| Formula | Space group | Case | Theory | Remark | Result |
|---|---|---|---|---|---|
| BiSb$_{5}$Se$_{4}$S$_{2}$Te$_{3}$ | No. 1 | - | r2SCAN-L | doubtful: it includes the strain energy of another functional's geometry | enthalpy of formation -0.2 eV/atom |
| (110)-oriented Sc$_{2}$CuS surface | No. 63 | film 10.5 angstroms in thickness | MS-B86bl | - | work function Φ 2.8 eV |
| CoPtNi$_{6}$ | No. 187 | V$_{Ni}$[0] defect (site 2 of 2), 24-atom supercell, elemental reference states | HSE06 | doubtful: it includes the strain energy of another functional's geometry | E$_{f}$ 0.7 eV |
| U2Pt2In | P42/mnm | (100) surface, 11.1 Å film | r2SCAN | - | electronic DOS in a window of about ±0.2 eV centered on the Fermi energy 1.096 states/eV per atom; spin polarization near the Fermi level 29.10 %; maximum site-projected spin moment 2.673 μ_B |